At the r2SCAN+rVV10 level, the orthorhombic inverse perovskite Sr3SiO(100)/1:2 ordered perovskite Ba3MgNb2O9(11-20) interface shows a work of interfacial separation of 0.84 J/m², a minimum atom–atom distance between film and substrate of 2.43 Å and a potential step due to the interface dipole of -0.92 eV.

At the r2SCAN+rVV10 level, Cmcm Ta3N5(110) on Pnma GdScO3(110) shows a work of interfacial separation of 2.16 J/m², a minimum atom–atom distance between film and substrate of 1.90 Å and a potential step due to the interface dipole of 2.53 eV.

At the r2SCAN+rVV10 level, the cubic HfN(100)/CsCl-type TbMg(110) interface shows a work of interfacial separation of 2.36 J/m², a minimum atom–atom distance between film and substrate of 2.35 Å and a work function of HfN minus that of TbMg of -1.50 eV.

At the r2SCAN+rVV10 level, the tetragonal CuAlS2(110)/tetragonal BaO2(001) interface shows a work of interfacial separation of 0.70 J/m², a minimum atom–atom distance between film and substrate of 1.68 Å and a potential step due to the interface dipole of 0.96 eV.

At the r2SCAN+rVV10 level, Cmcm V2B3(010) on F-43m AlSb(110) (remark: this method failed a lab check: work of separation) shows a work of interfacial separation of 2.75 J/m².

According to r2SCAN+rVV10, the bct In(001)/γ-Ca2GeO4(100) interface (remark: this method failed a lab check: work of separation) has a work of interfacial separation of 0.68 J/m².

At the r2SCAN+rVV10 level, the rhombohedral RbLaSe2(10-14)/hexagonal BeO(11-20) interface shows a work of interfacial separation of 0.43 J/m², a minimum atom–atom distance between film and substrate of 2.48 Å and a potential step due to the interface dipole of -0.32 eV.

According to r2SCAN+rVV10, the Mg2SiO4(100) (olivine structure)/Pt(001) interface (remark: this method failed a lab check: a work of adhesion's change between two substrates) has a work of separation (WoS) of 1.08 J/m², a work of adhesion (limited to the metal's work of cohesion) of 1.08 J/m² and a contact angle θ of 125 degrees.